At the r2SCAN+rVV10 with HSE06 band edges level, P42/mnm SnO2(100) on P-4m2 InGaP2(100) [zincblende (110)] shows a valence band lineup (film measured from the substrate) of -3.02 eV and a conduction band lineup (film measured from the substrate) of -1.95 eV. At the r2SCAN+rVV10 with HSE06 band edges level, Ibam Ba2ZnSb2(110) on R-3m KYS2(0001) shows a valence band lineup (film measured from the substrate) of 2.18 eV and a conduction band lineup (film measured from the substrate) of -0.46 eV.